clean TiN(100) surface, MoCl5 adsorbed on a full inhibitor layer of butyltrihydroxysilane (bound by Si(nBu)(OH)3 → SiC4H11O3* + ½ H2; 5.6 per nm²), 1.78 nm² cell by rev-vdW-DF2//r²SCAN+rVV10 (remark: not checked against measurements; its electronic state is in doubt; the adsorbed precursor is ionized, so this holds only at about one per cell) => molecular adsorption energy (negative if bound) -0.74 eV
amorphous HfO2 with 6.7 OH per 100 Å² of surface, tetrakis(dimethylamido)hafnium adsorbed on a full inhibitor layer of methoxytrimethylsilane (bound by SiMe3(OMe) + H* → SiC3H9* + CH4O; 2.5 per nm²), 1.19 nm² cell by optB88-vdW//r²SCAN+rVV10 (remark: not checked against measurements; one patch of a glass that a learned potential made) => molecular adsorption energy (negative if bound) -1.17 eV
Cu2O(100) surface bearing 5.6 bridging OH groups per nm², representing the native oxide of copper, bis(cyclopentadienyl)cobalt adsorbed, 1.43 nm² cell by optB88-vdW//r²SCAN+rVV10 (remark: not checked against measurements) => molecular adsorption energy (negative if bound) -0.81 eV
a-MoO3 with 4.1 OH/nm² (Mo native oxide model), HfCl4 adsorbed, 1.46 nm² cell by rev-vdW-DF2//r²SCAN+rVV10 (remark: not checked against measurements; one patch of a glass that a learned potential made) => molecular adsorption energy (negative if bound) -0.85 eV
amorphous Al2O3 with 7.2 OH per 100 Å² of surface, MoO2Cl2 adsorbed on a full inhibitor layer of benzotriazole (bound by benzotriazole + OH* → C6H4N3* + H2O; 3.6 per nm²), 1.11 nm² cell by r²SCAN+rVV10 (remark: not checked against measurements; one patch of a glass that a learned potential made; the slab has a lower form) => molecular adsorption energy (negative if bound) -0.50 eV
amorphous SiO2 with 4.1 OH per nm², isopropoxodimethylaluminium adsorbed on a full inhibitor layer of bis(dimethylamino)dimethylsilane (bound by SiMe2(NMe2)2 + H* → SiC4H12N* + C2H7N; 2.1 per nm²), less one molecule per cell,, 1.45 nm² cell by optB88-vdW//r²SCAN+rVV10 (remark: not checked against measurements; one patch of a glass that a learned potential made; the reference layer relaxed to a lower form; the slab has a lower form) => molecular adsorption energy (negative if bound) -1.69 eV
H-terminated Ge(100)-(2×1), one H per surface dimer atom, GeH4 adsorbed, 1.28 nm² cell by rev-vdW-DF2//r²SCAN+rVV10 (remark: not checked against measurements) => molecular adsorption energy (negative if bound) -0.19 eV
amorphous Si3N4 film surface with NH2 and NH site densities of 4.3 and 4.3 nm⁻², respectively, HfCl4 adsorbed on a full inhibitor layer of 1,2-ethanedithiol (bound by ethanedithiol + NH2* → C2H5S2* + NH3; 3.4 per nm²), less one molecule per cell,, 1.16 nm² cell by optB88-vdW//r²SCAN+rVV10 (remark: not checked against measurements; one patch of a glass that a learned potential made; the reference layer relaxed to a lower form; the slab has a lower form) => molecular adsorption energy (negative if bound) -1.25 eV
clean Mo(110), bis(tert-butylimido)bis(dimethylamido)molybdenum adsorbed on a full inhibitor layer of (dimethylamino)trimethylsilane (bound by SiMe3(NMe2) → SiC5H14N* + ½ H2; 2.0 per nm²), less one molecule per cell,, 1.54 nm² cell by rev-vdW-DF2//r²SCAN+rVV10 (remark: not checked against measurements) => molecular adsorption energy (negative if bound) -2.80 eV
bare TiSi2 (C54) (001), trimethoxy(propyl)silane adsorbed, 1.57 nm² cell by rev-vdW-DF2//r²SCAN+rVV10 (remark: not checked against measurements; a lower, reacted state exists; includes a rearrangement of the surface; the slab has a lower form) => molecular adsorption energy (negative if bound) -1.99 eV
bare Ru(0001), bis(ethylcyclopentadienyl)ruthenium adsorbed on a full inhibitor layer of isopropanol (bound by iPrOH → C3H7O* + ½ H2; 3.8 per nm²), less one molecule per cell,, 1.57 nm² cell by r²SCAN+rVV10 (remark: not checked against measurements) => molecular adsorption energy (negative if bound) -0.91 eV
clean W(110), bis(ethylcyclopentadienyl)ruthenium adsorbed on a full inhibitor layer of (dimethylamino)trimethylsilane (bound by SiMe3(NMe2) → SiC5H14N* + ½ H2; 2.0 per nm²), 1.48 nm² cell by rev-vdW-DF2//r²SCAN+rVV10 (remark: not checked against measurements) => molecular adsorption energy (negative if bound) -0.58 eV
clean Cu(111), tetrakis(dimethylamido)hafnium adsorbed on a full inhibitor layer of 3-hexyne (bound by hexyne → C6H9* + ½ H2; 2.7 per nm²), 1.48 nm² cell by r²SCAN+rVV10 (remark: not checked against measurements) => molecular adsorption energy (negative if bound) -0.69 eV
hydroxylated wurtzite ZnO(0001) (5.6 bridging OH/nm²), (dimethylamino)trimethylsilane adsorbed, 1.08 nm² cell by r²SCAN+rVV10 (remark: not checked against measurements; includes a rearrangement of the surface; the polar slab has an unscreened field) => molecular adsorption energy (negative if bound) -1.01 eV
(0001)-oriented 4H-SiC whose topmost Si atoms each carry one chemisorbed H, butanethiol adsorbed, 0.98 nm² cell by ωB97M-V//r²SCAN+rVV10 (remark: not checked against measurements; on the hexagonally stacked one of this polytype's two terraces) => molecular adsorption energy (negative if bound) -0.46 eV
hydroxylated monoclinic ZrO2(-111), with 4.5 bridging OH per nm², bis(ethylcyclopentadienyl)ruthenium adsorbed on a full inhibitor layer of butanethiol (bound by BuSH + OH* → C4H9S* + H2O; 3.0 per nm²), 1.33 nm² cell by HSE06-D3(BJ)//r²SCAN+rVV10 (remark: not checked against measurements) => molecular adsorption energy (negative if bound) -0.91 eV